Computed values

Y-Cu-Ga-Al compound Y$_{2}$Cu$_{4}$GaAl$_{3}$ (C222, No. 21), Si incorporated on the Al sublattice (4-fold site), on 1 of 9 sublattice sites by GGA-PBEsol → average DOS within approximately ±0.4 eV of the Fermi level 0.467 states/eV per atom